{"formula": "a free-standing (100) film of 6 cation layers cut from polar orthorhombic (Pca21) HfO2", "case": "polar axis c, with 2 × (O replaced by 2 F) on each face per 25 Å² cell", "xc": "r²SCAN on r²SCAN+rVV10 geometries", "remark": "not checked against measurements", "γ_surf (mean of both faces, relative to the crystal and free HF and H2O at 0 K) [J/m^2]": -1.2, "formation energy relative to bulk monoclinic P21/c and gas-phase HF and H₂O at 0 K [meV per cation]": -262.8, "ΔE_bulk of the parent phase relative to the m-phase (P21/c) [meV per cation]": 61.7, "substitution energy per O replaced with 2 F, relative to the clean slab, with HF as reactant and H₂O as by-product (negative if exothermic) [eV]": -2.315, "absolute vacuum-level difference between the two surfaces [eV]": 0.00}
{"formula": "Pca2_1 ZrO₂ (011) slab in vacuum (8 cation layers)", "case": "1 O²⁻ relocated to the positive face from the negative face for every 76 Å², 1 by 2 surface cell, polar direction parallel to c", "xc": "PBEsol on r²SCAN+rVV10 geometries", "remark": "not checked against measurements", "γ_surf (mean of both faces) [J/m^2]": 1.5, "excess energy over the monoclinic bulk crystal (space group P21/c) [meV per cation]": 481.7, "ΔE_bulk of the parent phase relative to the m-phase (P21/c) [meV per cation]": 52.3, "vacuum level difference between the polar faces (positive minus negative) [eV]": -0.21}